Computed values

| formula | space group | system | theory | thermoelectric power at 300 K and a carrier density of 1e+18 cm⁻³ [μV K⁻¹] | thermoelectric power at 300 K and a carrier density of 1e+19 cm⁻³ [μV K⁻¹] | thermoelectric power at 300 K and a carrier density of 1e+20 cm⁻³ [μV K⁻¹] | thermoelectric power at 300 K and a carrier density of 1e+21 cm⁻³ [μV K⁻¹] |
|---|---|---|---|---|---|---|---|
| Ba2 Ca3 Sr1 Te6 | C2/m | electrons as charge carriers | HSE06 with spin–orbit coupling | -480 | -285 | -115 | -25 |